DFT results

Formula	System	Functional	Remark	Binding energy (positive if bound) relative to interstitial H 5.8 Å into the Al0.25Ga0.75N (Fermi level at the VBM of Al0.25Ga0.75N) [eV]	Binding energy (positive if bound) relative to interstitial H 5.8 Å into the Al0.25Ga0.75N (Fermi level at mid-gap of Al0.25Ga0.75N) [eV]
O on N's site with added H near the interface of Si3N4 on the polar faces of Al0.25Ga0.75N	4.1 Å into the Al0.25Ga0.75N from interface 1, the metal face, (0001), of Al0.25Ga0.75N against Si3N4	r2SCAN	one site in one model; the passivant doesn't stay bonded at the defect; its depth differs with its charge; not checked against measurements	-1.17	-1.17